Simulation summary

When La₄Pt₂AuPb (space group Pmm2, orthorhombic) is calculated with r2SCAN+rVV10+SOC (remark: doubtful: it includes the strain energy of another functional's geometry), the mixing energy relative to La₄Au₃Pb and La₄Pt₃Pb in the Pmm2 structure is 6.680 meV per atom.